Calculated properties

Task: estimate the r2SCAN with HSE06 band edges result for RbH₂I₃O₉ (P1, No. 1).
Answer: p-type pinning level above the valence band edge 1.23 eV and n-type doping limit below the CBM 2.31 eV